| Crystal | Symmetry | System | Functional | Remark | Result |
|---|---|---|---|---|---|
| CoCdO2 | R-3m, No. 166 | fixed CoNiO2 cell | DFT-PBE | doubtful | density of states within about 0.2 eV of the Fermi energy 0.916 states/eV per atom |
| sudovikovite (platinum diselenide) | - | - | r²SCAN+D3(BJ) | without LO-TO splitting | highest phonon wavenumber at q = 0 (without LO–TO splitting) 228 1/cm |
| In2GaPSb2 | I-4m2, No. 119 | +1% strain applied along the [001] axis | revTPSS | - | average volume per atom 29.9 Å^3/atom |
| La2WMoN6 | Pmm2, No. 25 | - | SCAN | - | average volume per atom 13.6 Å^3/atom |